r2SCAN+U run on PuKCs2Br5 [Cmc21, No. 36] finished: energy above the ground-state hull = 32 meV/atom, crystal density = 4.11 g/cm3
r2SCAN run on CuRu2Sc3 [Cmmm, No. 65], 99Ru Mössbauer spectrum finished: Ru Mössbauer isomer shift with respect to ruthenium metal = -0.08 mm/s, electric quadrupole interaction parameter eQV_zz for ruthenium = -0.35 mm/s, Vzz(Ru) = -4.46 ×10²¹ V/m², asymmetry parameter η of the Ru EFG tensor = 0.52
r2SCAN+U run on Bi2MnInO6 [P1] finished: CBM effective mass = 1.40 m0
r2SCAN+rVV10 run on MnYRbSe3 [Cmcm, No. 63] finished: me*[001] = 1.9 m0, a-axis electron effective mass = 2.0 m0, electron effective mass along b = 19 m0